compound	case	theory	remark	result
CsCl-type NiAl(110) / 4 atomic planes of bcc Ta(110) / CsCl-type NiAl(110) junction	listed from the bottom up, matched at 4:6:4 surface cells, each crystal's close-packed rows turned from the last one's by 16° then 16°	DFT (r2SCAN)	this method missed its lab check; an idealized interface	work of adhesion (between the Ta and the upper NiAl) 3.85 J/m²
[Co(C3H4N2)(H2O)5]²⁺(aq) ⇌ [Co(C3H4N2)(OH)(H2O)4]⁺(aq) + H⁺(aq)	ligand, in any protonation state: imidazole	ωB97M-V/C-PCM//B3LYP-D4 with no outer waters and a literature proton hydration energy	the same calculation in ωB97M-V/SMD missed its lab check	pKa at 25 °C 8.3
gas-phase reaction CHCCHCCF2 → CHCCHCCF + F	-	a collision-limit estimate on ωB97M(2)//PBE0-D3(BJ) with Lindemann falloff	not checked against measurements	log10 of an upper bound on the rate constant in s⁻¹ (300 °C, in 100 Pa of N2) -23.3
bare Co(0001)	reaction HfCl4 → HfCl3* + Cl* at a full inhibitor layer of bis(dimethylamino)dimethylsilane (bound by SiMe2(NMe2)2 → SiC6H17N2* + ½ H2; 0.7 per nm²), 1.47 nm² cell, gas at 10 Pa	transition-state theory on rev-vdW-DF2//r2SCAN+rVV10	not checked against measurements; the product can fall back, so it assumes a further step that takes 1 s; with estimated vibrations	log10 of the net rate per site in s⁻¹, ignoring competing reactions (150 °C) 1.2; log10 of the net rate per site in s⁻¹, ignoring competing reactions (250 °C) 1.2; log10 of the net rate per site in s⁻¹, ignoring competing reactions (350 °C) 1.2
bare Mo(110)	reaction Mo(PhEt)2 → C16H19Mo* + H* (by C-H scission; Mo(PhEt)2 = bis(ethylbenzene)molybdenum) at a full inhibitor layer of butylphosphonic acid (bound by BuPO3H2 → PC4H10O3* + ½ H2; 5.9 per nm²), 1.54 nm² cell, gas at 10 Pa	transition-state theory on optB88-vdW//r2SCAN+rVV10	not checked against measurements; from a constrained structure, not a true saddle; the final products' energy is unknown; the inhibitors move aside, over an unknown barrier; with estimated vibrations	log10 of the net rate per site in s⁻¹, ignoring competing reactions (150 °C) -126.5; log10 of the net rate per site in s⁻¹, ignoring competing reactions (250 °C) -102.7; log10 of the net rate per site in s⁻¹, ignoring competing reactions (350 °C) -86.5
amorphous In-Ga-Zn oxide (In:Ga:Zn = 5:1:6)	O atom (bonded to 1 In, 1 Ga and 2 Zn; 3.04 Å from the defect) at an O vacancy (charge +2; the missing O was bonded to 3 In and 1 Zn; nearest metals In at 2.4 Å, In at 2.5 Å, Zn at 2.7 Å, In at 2.9 Å and Zn at 3.1 Å)	LAK on r2SCAN geometries	such values missed their lab check; a learned potential made the glass	quadrupole coupling C_Q of ¹⁷O 4.11 MHz
a-SiO2 slab with 4.1 surface OH per nm²	reaction O-H* + HfCpCl3 → O-Hf(C5H5)Cl2* + HCl (HfCpCl3 = trichloro(cyclopentadienyl)hafnium) at a full inhibitor layer of bis(dimethylamino)dimethylsilane (bound by SiMe2(NMe2)2 + H* → SiC4H12N* + C2H7N; 2.1 per nm²), less one molecule per cell,, 1.45 nm² supercell, gas pressure 10 Pa	transition-state theory on optB88-vdW//r2SCAN+rVV10	not checked against measurements; one patch of a glass that a learned potential made; the reference layer relaxed to a lower form; the slab has a lower form; with estimated vibrations	Arrhenius activation energy of the reaction from the adsorbed state (250 °C) 0.58 eV; log10 of the rate constant of the reaction from the adsorbed state in s⁻¹ (250 °C) 7.0; log10 of the reverse rate constant in s⁻¹ (250 °C) 8.3; Arrhenius activation energy of desorption of the gaseous product (250 °C) 0.29 eV; log10 of the rate constant of desorption of the gaseous product in s⁻¹ (250 °C) 11.7; log10 of the reaction probability per collision (250 °C) -2.7
reaction 1/2 Co2(CO)8(g) + 6 SiH2Cl2(g) → CoSi2(s) + 4 SiHCl3(g) + 4 CO(g) + 4 H2(g)	-	RPBE//rev-vdW-DF2	this method missed its lab check, putting depositions too far uphill	electronic reaction energy 1.38 eV; reaction free energy with each gas at 1 bar (200 °C) -2.08 eV; reaction free energy with each gas at 1 bar (300 °C) -2.71 eV; reaction free energy with each gas at 1 bar (400 °C) -3.36 eV
the gas-phase dissociative ionization e⁻ + SnF4(NH3) → SnF4 + NH3⁺ + 2 e⁻	-	B2GP-PLYP-D3(BJ)//ωB97X-D3(BJ)	not checked against measurements	thermochemical threshold energy at 0 K 11.23 eV
non-crystalline SiCN hydrogenated to 21 at.% H (cell formula Si46N32C26H28)	reaction Si-C + HF → Si-F + H-C of one molecule with one Si-C bond, at one bond of length 1.96 Å chosen for a low saddle-point energy, nearest neighbours 1 N and 3 C for the attacked Si and 4 Si for the leaving C (at 85°, 110° and 132° relative to the bond)	rev-vdW-DF2 on r2SCAN+rVV10 geometries	the same calculation in r2SCAN+rVV10 missed its lab check on reaction energies; the glass is a bond-switching model; this glass's gap and easiest reactions may be those of defects	reaction energy (from the free gas and the empty glass, negative if favourable) -0.60 eV
InGaZnO4 in the amorphous phase	Zn atom (with a share of the trapped electrons; neighbours O at 2.00, 2.02 and 2.05 Å; nearest metal Zn at 2.51 Å; 1.75 Å from the defect) at an O vacancy (charge 0; the missing O was bonded to 1 Ga and 3 Zn; nearest metals Zn at 1.7 Å, Zn at 1.8 Å, Ga at 1.8 Å, Zn at 2.6 Å and In at 3.4 Å)	LAK on r2SCAN geometries	such values missed their lab check; a learned potential made the glass	quadrupole coupling C_Q of ⁶⁷Zn -13.9 MHz; field-gradient asymmetry η 0.69
ZnO (wurtzite), Mg content 25% of all cation sites, adjacent basal planes filled in turn by Mg	fully relaxed Zn36Mg12O48 supercell	hybrid DFT (HSE06)	not checked against measurements	static permittivity perpendicular to c (at fixed strain) 7.42; static permittivity along c (at fixed strain) 8.13